[r2SCAN+rVV10//rev-vdW-DF2] reaction Ru(CH3)(Cp)* → Ru(CH3)* + (Cp)* on Ru(0001) (remark: the same calculation in rev-vdW-DF2 missed its lab check; DFT didn't follow the whole path): energy barrier for the surface reaction from the adsorbed initial state = 0.49 eV
[r2SCAN+rVV10] (001) slab in vacuum with 6 cation layers cleaved from bulk θ-Al₂O₃ (space group C2/m), indexed on a 11.8 × 2.9 × 5.6 Å cell, 2×1 cell, with 2 × (O replaced by 2 F) on each face per 34 Å² cell (remark: not checked against measurements): average cation–F bond length for surface F coordinated to 1 cation = 1.63 Å, average partial charge (Bader) on surface F attached to 1 cation = -0.83 e, mean bond distance from surface F to its 2 nearest-neighbor cations = 1.82 Å, average net atomic charge (Bader) of surface fluorine with 2 cation neighbors = -0.87 e, mean bond distance from surface O to its 3 nearest-neighbor cations = 1.79 Å, average net atomic charge (Bader) of surface oxygen with 3 cation neighbors = -1.65 e